Computed values

With DFT (r2SCAN), we obtain for an O atom (bonded to 3 In and 1 Ga; 2.80 Å from the defect) at interstitial H (charge -1; as H on metal; nearest metals In at 1.7 Å, Ga at 1.9 Å, Ga at 2.9 Å, In at 3.4 Å and In at 3.5 Å) in amorphous InGaZnO4 (remark: such values missed their lab check; a learned potential made the glass; usually not the lowest form at this charge) a quadrupole coupling C_Q of ¹⁷O of -2.79 MHz and a field-gradient asymmetry η of 0.51.